Computed values

## monoclinic CdGe2SiS5 [Cm, No. 8]
PET-OMat-S (machine-learned potential) results
energy of formation: -0.3 eV/atom

## Bi2O3 [P-4b2]
MACE-MPA-0 (machine-learned potential) results
energy of formation: -1.2 eV/atom
lab value: Bi2O3 (P21/c): formation enthalpy = -137.1 kcal/mol (291 K)

## orthorhombic GeSi4C [Imm2, No. 44]
DFT (PBE) results
energy of formation: 0.3 eV/atom

## monoclinic BiSbSTe2 [Pm, No. 6]
DFT (r2SCAN) results
remark: doubtful: it includes the strain energy of another functional's geometry
energy of formation: -0.2 eV/atom